Computed values

Formula  Symmetry  System  Functional  Remark  Total magnetic moment per atom [μ_B/atom]  expt.
As2 Cr1 Pd3  Ibam  -  r²SCAN+rVV10  -  0.38  -
H6 Na1 Pr1 Ru1  P42/mmc  -  PBEsol  -  0.22  -
Pt12CoNi2  I4/m  -  PBEsol  -  0.38  -
Fe2 Mg1 O9 Sr3  P-3m1  -  PBEsol+SOC  -  0.00  -
Cu2 In1 U2  P4/mbm  -  HSE06  not the ground state  1.33  -
L10 NiFe  -  +1.12% shear strain between [001] and [100]  SCAN+rVV10  -  1.74  unstrained Fe0.5Ni0.5 (alloy, Fm-3m): saturation moment per atom = 1.56 μB (single crystal, 300 K, disordered, volume magnetization)
Fe3 Si1 W2  P63/mmc  spins up-up-down  PBEsol+SOC  -  0.15  -
Co1 Ge1 Ti1  P-62m  -0.8% uniaxial strain along [0001]  PBEsol  -  0.07  -